Calculated properties

## monoclinic CuInHfTe3 (P2_1/m)
r2SCAN+rVV10 results
Te 5s PDOS per atom integrated over occupied states: 1.7
tellurium 5s band centre (filled states only, valence band top at zero): -11.70 eV
Te 5p PDOS per atom integrated over occupied states: 4.5
tellurium 5p band centre (filled states only, valence band top at zero): -3.27 eV

## CoPd2Pt5 (Fmmm)
DFT (r2SCAN) results
magnetisation μ0M: 0.42 T
spin polarization of the density of states at the Fermi level: -26 %

## cubic Ca2Rh (Fm-3m)
DFT (r2SCAN) results
R at λ = 450 nm: 38 %
R at λ = 550 nm: 55 %
R at λ = 633 nm: 54 %
R at λ = 650 nm: 55 %

## C28H30N4O14S2 (P-1)
r2SCAN+SOC results
spin-orbit-induced spin splitting in the valence band: 0.00 meV
linear spin-splitting coefficient for holes: 0.00 eV Å
spin-orbit-induced spin splitting in the conduction band: 0.00 meV
SOC-induced spin-splitting parameter α (conduction band): 0.00 eV Å

## orthorhombic La2AgScSe5 (Cmc2_1)
r2SCAN+rVV10 results
formation energy from the elements: -1.9 eV atom⁻¹

## hexagonal SrNi2Rh3 (P6/mmm)
DFT (r2SCAN) results
real permittivity ε′ at 633 nm: -15
imaginary part of the relative permittivity at 633 nm: 25

## tetragonal V4CoRh4 (I4/mmm)
DFT (r2SCAN) results
magnetisation μ0M: 0.12 T
spin polarization of the density of states at the Fermi level: 39 %

## cubic Ag3TiS4 (P-43m)
r2SCAN+rVV10 results
remark: metallic, and in good metals electrons carry most of the heat
ratio of bulk to shear moduli (K/G): 3.48
speed of longitudinal sound waves: 3.16 km/s
speed of sound (transverse waves): 1.44 km/s
average sound velocity: 1.62 km/s
Debye temperature (ΘD): 162 K
minimum lattice thermal conductivity: 0.38 W/mK

## monoclinic Rh2IrGe4 (C2/m)
DFT (r2SCAN) results
R at λ = 450 nm: 46 %
R at λ = 550 nm: 49 %
R at λ = 633 nm: 48 %
R at λ = 650 nm: 48 %

## monoclinic C10H4N2S4 (P2_1/c)
r2SCAN+rVV10 results
compression modulus: 12 GPa

## rhombohedral Cr2O3 (chromium(III) oxide) (R-3c)
r2SCAN+U results
largest sphere-integrated spin magnetic moment: 2.40 μ_B
relative energy of the lowest-lying non-altermagnetic spin structure (lowest altermagnet taken as zero): -53 meV per magnetic atom
observed: ordered moment = 2.8 μB (corundum, for Cr, neutron diffraction)

## orthorhombic PaI2Br2 (Cmmm)
r2SCAN+rVV10 results
magnetisation μ0M: 0.059 T

## monoclinic La6IrSe5 (C2/m)
r2SCAN+rVV10 results
Se 4p PDOS per atom integrated over occupied states: 4.5
barycentre of the filled part of the Se 4p band referenced to the Fermi energy: -4.14 eV

## rhombohedral Ba6RhAu2S (R3)
DFT (r2SCAN) results
unscreened plasma frequency: 1.66 eV
rms electron group velocity at EF: 2.44 ×10⁵ m/s
ρ·λ: 46.3 ×10⁻¹⁶ Ω m²
minimum plasma energy ħω_p: 1.54 eV
maximum plasma frequency: 1.87 eV
ρλ product along the best axis: 39.7 ×10⁻¹⁶ Ω m²

## monoclinic BaMn6O12 (C2/m)
r2SCAN+U results
effective electron mass in the b direction: 4.3 m₀
electron mass parallel to the a-axis: 9.7 m₀
electron effective mass perpendicular to the ab plane: 39 m₀

## monoclinic La3NiAu (C2/m)
DFT (r2SCAN) results
formation energy from the elements: -0.5 eV atom⁻¹